With LC-ωPBE, we obtain for a silicon dangling bond back-bonded to one oxygen and two germanium atoms near the interface of HfO2/SiO2 on Si0.75Ge0.25(001) biaxially strained to match silicon (0.4 Å into the Si0.75Ge0.25 from interface 4, the lower (001) face of Si0.75Ge0.25 against SiO2, total charge 0, reaction: Si• + NH3 → Si-NH2 + H) (remark: one path at one site in one model; the bonds that change differ from those named; the end was held apart, and is no minimum; the released atom ends up bonded, not free; not checked against measurements) a final-state energy relative to the isolated neutral dangling bond and gas-phase NH3 of 0.27 eV. Calculations on the gas-phase dissociation SMe⁺ → CH3 + S⁺ (parent molecule: methanethiyl radical) with ωB97M-V//ωB97X-D3(BJ) (remark: not checked against measurements) yield a D(0 K) of 4.37 eV.